{"compound": "Rb2HCl", "space_group": "P4/mmm", "method": "HSE06", "remark": "doubtful: it includes the strain energy of another functional's geometry", "energy of mixing from RbCl and RbH in the Fm-3m structure [meV/atom]": 25.75}